We ran SevenNet-l3i5 (machine-learned potential) on Cd5OTe4 (I-4m2) (remark: without LO-TO splitting) and found that its highest optical phonon frequency at Γ is 249 cm⁻¹. We ran r2SCAN+rVV10 on ordered Sc2Se2Te0.5S0.5 (C2/m, No. 12) and found that its ΔHf is -1.89 eV per atom. When intermetallic VRh (P2/m, No. 10) is calculated with HLE17, the density of electronic states g(E) within roughly 0.2 eV on either side of the Fermi level is 0.815 states/eV per atom. When rubidium sodium tantalum selenide (RbNa2TaSe4) (I-42m, No. 121) is calculated with r2SCAN+D3(BJ)-ATM, the static dielectric constant κ is 7.7. When ordered Mg0.5Hg0.5SnAs2 (I-4, No. 82) is calculated with r²SCAN, the ρ is 5.639 g/cm^3, the average nearest-neighbour interatomic distance is 2.624 Å, the length of lattice vector a is 6.120 Å, the c-axis lattice parameter is 11.98 Å, the average distance from Hg to its 4 nearest neighbors is 2.663 Å and the average distance from Mg to its 4 nearest neighbors is 2.617 Å. We ran HSE03 on HfZrTi2Si2 (Cm) and found that its calculated band gap Eg is 0.00 eV. We ran HSE on B2PAs (P-4m2, No. 115) (+1.5% biaxial strain in the (100) plane, other dimensions held) and found that its calculated band gap Eg is 1.70 eV. When Y2SSeH2 (P-3m1, No. 164) is calculated with vdW-DF3-opt2, the compression modulus is 91 GPa. We ran r²SCAN on ordered Ga0.2Sc0.8N (I4/m, No. 87) and found that its compression modulus is 213 GPa. We ran HSE on intermetallic Hf2VPd2 (I4/mmm, No. 139) and found that its magnetic moment is 0.61 μB per atom. We ran LDA on intermetallic RuCuZn (P4/nmm, No. 129) and found that its density of electronic states g(E) within roughly 0.2 eV on either side of the Fermi level is 0.486 states/eV per atom. When ScTaO2 (R3m) is calculated with OFR2, the calculated band gap Eg is 0.00 eV.